{"compound": "hexagonal Ti5Si3", "space_group": "P6_3/mcm, #193", "system": "N hopping between interstitial positions, rate-limiting transition state for 3D diffusion, N with 2 Si and 3 Ti neighbors", "method": "DFT (r2SCAN)", "lower local-mode energy ħω_⊥ of nitrogen transverse to the path (frozen host) [meV]": 49, "higher vibrational energy ħω of N perpendicular to the migration path (host atoms fixed) [meV]": 86}
{"compound": "4H-SiC", "space_group": "P6_3mc, #186", "system": "Mg dopant on a Si site neighboring an interstitial O atom (Mg_{Si}–O_{i}), charge-state-specific ground-state geometry", "method": "DD-r2SCAN", "remark": "not checked against measurements", "relaxation volume for q = -1, EF at the VBM [Å3]": 16.7, "relaxation volume at charge -1, Fermi level at the bottom of the conduction band [Å3]": 16.2, "∂E^f/∂ε_biax, (001) plane, tensile ε > 0, q = -1, EF = VBM [meV/%]": -321, "strain sensitivity of the defect formation energy under [100] uniaxial tensile stress, signed minimum over orientations (q = -1, Fermi level at VBM) [meV/%]": -145, "maximum strain derivative of the defect formation energy over orientations, uniaxial tension along [100], charge state -1, Fermi level at the VBM [meV/%]": -94}
{"compound": "hydroxylated (101) face of α-cristobalite SiO2 with 4.9 OH nm⁻² present as single silanols", "system": "band of the C-C stretch of CH bonded to two C and Hf (the higher in wavenumber of 2 such; 2 modes per cell) at the reacting site after the step O-Hf(C5H5)(NMe2)(OH)* + H2O → O-Hf(C5H5)(OH)2* + HNMe2 (earlier: HfCp(NMe2)3 binds at O-H and loses NMe2 as HNMe2, then H2O replaces the grafted group's NMe2 with OH, releasing HNMe2), 1.6 nm² surface cell", "method": "DFT (PBEsol)", "remark": "not checked against measurements; the product may have lower forms", "out-of-plane IR intensity per cell [km/mol]": 0.0}
{"compound": "gaseous Se(iPr)2", "system": "name: diisopropylselenium", "method": "binary-encounter-Bethe (BEB) theory on G0W0 levels//ωB97X-D3(BJ)", "remark": "not checked against measurements", "⟨σ_ion v⟩ for Maxwellian electrons at kT_e = 2 eV [m³/s]": 9.1e-16, "⟨σ_ion v⟩ for Maxwellian electrons at kT_e = 3 eV [m³/s]": 6.1e-15, "⟨σ_ion v⟩ for Maxwellian electrons at kT_e = 5 eV [m³/s]": 3.5e-14, "⟨σ_ion v⟩ for Maxwellian electrons at kT_e = 10 eV [m³/s]": 1.7e-13}